DFT results

Crystal & Symmetry & Case & Method & Remark & Surface energy per unit area [J/m2] \\
\hline
SnAgIn2 (1 1 0) & P4/mmm, tetragonal & 9.4 Å film & DFT (PBEsol) & doubtful: it includes the strain energy of another functional's geometry & 0.57 \\
FeW3 & Fm-3m & (110) surface, 6.5 Å film & EAM (force field) & - & 2.47 \\